First-principles data

TaMo₆Cr (space group Cm, monoclinic) by r²SCAN -> mean atomic volume 15.4 A^3/atom
LuInO₃ (space group R3c, rhombohedral) by HSE -> arithmetic mean of the Voigt and Reuss shear moduli 68.67 GPa, Young's modulus (Voigt–Reuss–Hill average) 181.1 GPa, C11 285.7 GPa, C12 148.4 GPa, C13 110.5 GPa, C33 214.6 GPa
SrCd2F6 (space group C2/m) by GLLB-SC -> calculated bandgap 7.28 eV
Ti2TaNbC3 (space group Cm) by GGA-PBEsol -> lattice parameter a 10.11 angstrom, length of lattice vector b 3.093 angstrom, c 5.332 angstrom, crystal density 8.195 g/cm³, mean distance to the closest neighbouring atom 2.118 angstrom, conventional unit cell angle β 99.47 deg
KBrI₆ (space group R-3m, rhombohedral) by DD-RSH-CAM (remark: doubtful) -> median of the optical transition energies 4.234 eV
PtCo₅Al₆ (space group Cmmm, orthorhombic), under an applied pressure of 8 GPa by r²SCAN -> density of states within about 0.4 eV of the Fermi energy 0.354 states/eV per atom, spin polarisation near the Fermi level 49.36 %, maximum site-projected spin moment 0.648 μ_B
Sc₃Y₂Ga₂N₇ (space group R3m, rhombohedral), ε_biax = -1.2% in the (0001) plane by GGA-PBEsol -> conduction-band effective mass 0.32 m_e
FeCu₂Ga (space group Fm-3m, cubic), under an applied pressure of 6 GPa by LAK -> total magnetic moment per atom 0.81 μB/atom
PbI₂ (space group Pnma, orthorhombic) by MGGAC -> calculated bandgap 3.07 eV [expt.: PbI2 (P-3m1): band gap = 2.6 eV (300 K)]
TeO₂ (space group P-42₁m, tetragonal) by r2SCAN+D3(BJ) (remark: doubtful) -> c 4.351 angstrom
SnSi₄C₅ (space group P3m1, trigonal) by HLE17 -> conduction-band effective mass 0.40 m_e
C₄H₄Cl₂ (space group P-1, triclinic), under an applied pressure of 6 GPa by TASK -> calculated min. direct gap 2.471 eV
Sc₆Co₂Ru₃ (space group Immm, orthorhombic) by SevenNet-l3i5 (machine-learned potential) -> formation enthalpy -0.44 eV atom⁻¹
ReWTe₄ (space group P-3m1, trigonal) by r2SCAN+rVV10 -> density of states within about 0.4 eV of the Fermi energy 0.284 states/eV per atom, spin polarisation near the Fermi level 52.15 %, maximum site-projected spin moment 1.031 μ_B
BeCdHgS₃ (space group Cm, monoclinic) by HSE -> calculated bandgap 2.14 eV
Ca₂TaO₄ (space group I4/mmm, tetragonal) by r²SCAN -> formation enthalpy -3.02 eV atom⁻¹